First-principles data

bare Mo(110) surface, reaction C4H9S* + H2O → BuSH + OH* at a full inhibitor layer of butanethiol (bound by BuSH → C4H9S* + ½ H2; 5.9 per nm²), A = 1.54 nm² per cell / rev-vdW-DF2//r2SCAN+rVV10 (remark: r2SCAN+rVV10 missed its lab check on layers' densities and losses) / reaction energy (from the separated reactants to the adsorbed products): 0.34 eV / reaction energy (from the separated reactants to the separated products): 1.54 eV / desorption energy of the gaseous product: 1.19 eV
reaction Ru(Me-amd)* → Ru(CH3NC(CH3)NCH2)* + H* on Ru(0001), Me-amd: N,N'-dimethylacetamidinate / optB88-vdW//rev-vdW-DF2 (remark: this method puts whole depositions too far uphill) / reaction energy (each species adsorbed separately): -0.28 eV